DFT results

Crystal & Symmetry & System & Functional & Remark & Result \\
\hline
Hf3TaNi2 & Fmm2 & - & GGA-PBEsol & - & cell volume per atom 17 Å^3/atom \\
MoRu2IrAl2 & I4mm & - & LDA & - & density of electronic states g(E) within roughly 0.4 eV on either side of the Fermi level 0.484 states/eV per atom \\
Hg₆S₅Te & P3m1, trigonal & - & GGA-PBEsol & - & ΔH_f -0.2 eV/atom \\
orthorhombic RuB₂ & - & +1% biaxial strain in the (100) plane, other dimensions held & HISS & - & lowest ω_opt(Γ) (< 0 if imaginary) 166.8 cm^-1 \\
TiAgZnGa & P4mm, tetragonal & - & r²SCAN & - & cell volume per atom 16 Å^3/atom \\
KGeO₆I & P312, trigonal & -1.2% uniaxial strain along [1-100] & r2SCAN+D3(BJ) & - & lowest ω_opt(Γ) (< 0 if imaginary) 114.5 cm^-1; average high-frequency dielectric constant 2.908; mean long-wavelength refractive index 1.705 \\
Hf₂Se₄Br₃Cl & P1, triclinic & - & PET-OMAD-S+D3(BJ) (machine-learned potential) & - & ΔH_f -1.3 eV/atom \\
KIrS2 & P-3m1 & - & TM & - & cell volume per atom 20 Å^3/atom \\
B₅P₃AsSb & R3m, rhombohedral & - & MACE-MPA-0 (machine-learned potential) & - & G_H 73.59 GPa; E_Hill 189.8 GPa; stiffness matrix element C11 251.2 GPa; stiffness matrix element C12 92.82 GPa; stiffness matrix element C13 90.84 GPa; stiffness matrix element C33 305.1 GPa \\
Ga₂Al₂TeSe₅ & P1, triclinic & - & GGA-PBEsol & - & cell volume per atom 26 Å^3/atom \\
LiAg2NbSe2S2 & P2 & - & GGA-PBEsol & doubtful & hole effective mass m_h* harmonically averaged over directions 0.756 m_0 \\
LuGaF6 & R-3 & - & r²SCAN & without LO-TO splitting & maximum zone-center phonon frequency (no LO-TO splitting) 635 cm^-1 \\
CsLiMnTe₂ & I4̄m2, tetragonal & +1.6% biaxial strain in the (001) plane, other dimensions held & LDA+U+SOC & not the ground state & total magnetic moment per atom 1.0 μB per atom \\
Ca₂RuRhGe₂ & P4̄m2, tetragonal & - & revTPSS & - & cell volume per atom 20 Å^3/atom \\
TiRhPdCu & Pmmm & - & r²SCAN & - & ΔH_f -0.6 eV/atom \\
Ag2In & Pmmn & - & MACE-MPA-0 (machine-learned potential) & - & ΔH_f 0.0 eV/atom \\